Calculated properties

perovskite-type BaTiO3 in which lanthanum replaces 2 of the barium atoms and scandium replaces 2 of the titanium atoms in 8 formula units, one quasi-random cell, stress-free, space group Cm, pseudocubic axes a ≤ b ≤ c by PBEsol on r2SCAN+rVV10 geometries (remark: not checked against measurements) -> mean Born effective charge Z*aa of La 4.19 e, ⟨Z*bb⟩ of La 4.19 e, mean Born effective charge Z*cc of La 4.39 e, mean Born effective charge Z*aa of Ba 2.83 e, ⟨Z*bb⟩ of Ba 2.83 e, mean Born effective charge Z*cc of Ba 2.80 e